DFT results

SiTe4Tl2Zn [No. 121], (100) face, slab thickness = 8.3 Å | vdW-DF2 (remark: doubtful: it includes the strain energy of another functional's geometry) | surface energy: 0.21 J/m2
Al4LaY5 [No. 123], (110) face, slab thickness = 10.0 Å | PET-OMat-S (machine-learned potential) | surface energy: 0.94 J/m2
BaCuGa3 [No. 107], (100) face, slab thickness = 6.6 Å | r²SCAN | surface energy: 0.83 J/m2
BaSr3Sb2O [I4mm], (100) surface, 12.4 Å film | SevenNet-l3i5 (machine-learned potential) | surface energy: 0.47 J/m2
LaGe (lanthanum monogermanide) [No. 63], (100) face, slab thickness = 9.1 Å | GGA-PBEsol | surface energy: 1.34 J/m2
Ag8Al [No. 139], (100) face, slab thickness = 8.5 Å | PET-OMAD-S (machine-learned potential) | surface energy: 1.23 J/m2
HgSb2 [No. 141], (110) face, slab thickness = 6.2 Å | DFT-LDA (remark: doubtful: it includes the strain energy of another functional's geometry) | surface energy: 0.75 J/m2
Hf2Mg3N6Ti [No. 12], (100) face, slab thickness = 19.8 Å | MACE-MPA-0 (machine-learned potential) | surface energy: 1.17 J/m2
AgCu3Ti2 [No. 156], (11-20) face, slab thickness = 5.4 Å | r²SCAN | surface energy: 1.47 J/m2
RbCuF3 [I4/mcm], (100) surface, 5.9 Å film | r²SCAN | surface energy: 0.39 J/m2
Br5CsRb4 [No. 139], (110) face, slab thickness = 10.4 Å | GGA-PBEsol | surface energy: 0.10 J/m2
Li6UO6 (hexalithium uranate) [No. 166], (10-11) face, slab thickness = 15.5 Å | GGA-PBEsol | surface energy: 0.47 J/m2
STe3Zn4 [No. 121], (100) face, slab thickness = 8.8 Å | PBEsol+D3 (remark: doubtful: it includes the strain energy of another functional's geometry) | surface energy: 0.91 J/m2
BaFe2Si2 [I4/mmm], (101) surface, 3.8 Å film | r²SCAN (remark: doubtful: the reference from which the result counts may be unsound) | surface energy: 1.06 J/m2
Co2Pt4CuAl [Cm], (010) surface, 5.4 Å film | EAM (force field) | surface energy: 2.42 J/m2
MgBeSe2 [Cm], (010) surface, 7.7 Å film | r²SCAN | surface energy: 0.44 J/m2